DFT results

Compound & Case & lab value & Functional & Lowest optical phonon at the zone centre (negative if imaginary) [cm⁻¹] & Mean electronic relative permittivity & Long-wavelength refractive index (mean over directions) \\
\hline
hexagonal gallium monophosphide & -1.5% biaxial strain in the (10-10) plane & unstrained GaP (zinc blende, F-43m): refractive index 3.452 (at 545 nm); unstrained GaP (zincblende, F-43m): electronic permittivity 9 (298 K) & r2SCAN+D3(BJ)-ATM & 76.70 & 9.084 & 3.014 \\